Crystal; Symmetry; Case; Theory; Remark; Vertical emission energy if radiative (hole capture at charge -1) [eV]
monoclinic HfO2; P2_1/c, No. 14; Si–W complex (Si_Hf–W_Hf), overall spin moment 2 μB when the defect charge is 0, 1 μB when it is -1, metastable arrangement when it is -1; r²SCAN; "the host also self-traps holes; such energies were too low in their lab check"; 3.22